{"formula": "clean Si(001)-2x1", "case": "reaction GeH4(g) → GeH3* + H* (dissociative adsorption; GeH3 goes to the Ga atom and H to the Si atom) at the two atoms of one dimer (bare Si and bare Ga), surface cell area 2.36 nm²", "xc": "transition-state theory on rev-vdW-DF2//r2SCAN+rVV10", "remark": "r2SCAN+rVV10 missed its lab check on barriers", "log10 of the rate constant of crossing the barrier in s⁻¹ (from the adsorbed state, 800 °C)": 11.1}
{"formula": "amorphous SiO2 with 4.1 OH/nm²", "case": "reaction O-H* + Si(nPr)(OMe)3 → O-Si(OMe)3* + C3H8 (first ligand exchange), surface cell area 1.45 nm²", "xc": "transition-state theory on ωB97M-V//r2SCAN+rVV10 with a CCSD(T) cluster correction", "remark": "r2SCAN+rVV10 missed its lab check on barriers; one patch of a glass that a learned potential made", "log10 of the rate constant of crossing the barrier in s⁻¹ (from the adsorbed state, 100 °C)": -18.2, "log10 of the rate constant of crossing the barrier in s⁻¹ (from the adsorbed state, 200 °C)": -11.7, "log10 of the rate constant of crossing the barrier in s⁻¹ (from the adsorbed state, 300 °C)": -7.4, "log10 of the rate constant of crossing the barrier in s⁻¹ (from the adsorbed state, 400 °C)": -4.4}
{"formula": "Ru(0001) bearing 1.0 terrace Cl per nm²", "case": "etch step *Ru + *Cl → RuCl(g) (the Ru is an adatom, and takes Cl from the terrace), surface unit cell of 1.01 nm²", "xc": "transition-state theory on RPBE//r2SCAN+rVV10", "remark": "not checked against measurements; a structure isn't fully relaxed; the products lie above the transition state", "log10 of the rate constant of crossing the barrier in s⁻¹ (25 °C)": 6.2, "log10 of the rate constant of crossing the barrier in s⁻¹ (250 °C)": 9.2, "log10 of the rate constant of crossing the barrier in s⁻¹ (600 °C)": 10.8}
{"formula": "H-terminated Si(100)-(2×1) with one H per dimer atom", "case": "reaction Si-H* + AlMe3 → Si-AlMe2* + CH4 (ligand exchange on a hydrogen-ended surface), surface cell area 1.18 nm²", "xc": "transition-state theory on ωB97M-V//r2SCAN+rVV10 with a CCSD(T) cluster correction", "remark": "not checked against measurements", "log10 of the rate constant of crossing the barrier in s⁻¹ (from the adsorbed state, 300 °C)": 1.7, "log10 of the rate constant of crossing the barrier in s⁻¹ (from the adsorbed state, 400 °C)": 3.3}